MnAl, (100) film, about 8 Å thick (on the ordered crystal's own axes), with Ga for the outermost Al | optB86b-vdW+SOC | density of states within about 0.2 eV of the Fermi level 0.709 states/eV per atom | largest spin moment on one atom 2.729 μB | largest orbital moment on one atom, in size 0.023 μB
Ta3W2Mo in P4/mmm, (110) surface, 9.1 Å film | r²SCAN | mean distance to the nearest neighbour 2.739 Å | distance between the film's outermost nuclei 6.808 Å | shortest distance between two atoms 2.732 Å
Cd3SnTe4 in I-42m | HSE | computed widest gap near the Fermi level 1.243 eV | computed gap between filled and empty levels 1.243 eV
Ga8N7P in Cm, neutral Ga vacancy (site 5 of 6), 32-atom cell | GGA-PBEsol (remark: doubtful: the moment doesn't fit the electron count, so bands are partly filled on this k-mesh) | net spin moment of the cell 1.416 μB | largest spin moment on one atom 0.409 μB